DFT results

Crystal & Space group & Functional & Bulk modulus B [GPa] \\
\hline
Cs$_{2}$Cd$_{2}$SSe$_{2}$ & C2/m & PET-OMAD-S (machine-learned potential) & 21 \\
Ti$_{4}$Ni$_{4}$In$_{2}$BiSb & I$\bar{4}$ & PET-OMat-S (machine-learned potential) & 114 \\
Cu4SnPbTe6 & Cm & PBEsol & 52 \\
Rh$_{3}$Cd & P6$_{3}$/mmc & PBEsol & 215 \\